Simulation summary

Within r²SCAN+rVV10, a short-circuited metal-ferroelectric-metal capacitor of P4mm BaTiO$_3$(001) with RuO$_2$-terminated SrRuO$_3$(001) as the metal (9 cation planes thick, ending in BaO, cubic perovskite SrRuO3 strained to fit the film, abrupt single-domain model, polarity named as it started, at the interface that the polarization points away from) (remark: not checked against measurements; the film lost most of its polarization as it relaxed) is found to have a N$_{contacts}$/A for O(film)–Ru(electrode) of 6.4 per nm², a minimum d(O–Ru) across the interface (film O, electrode Ru) of 2.01 Å, a mean separation of film O and electrode Ru atoms in contact across the interface of 2.01 Å, a N$_{contacts}$/A for Ba(film)–O(electrode) of 25.4 per nm², a minimum d(Ba–O) across the interface (film Ba, electrode O) of 2.85 Å and a mean separation of film Ba and electrode O atoms in contact across the interface of 2.85 Å.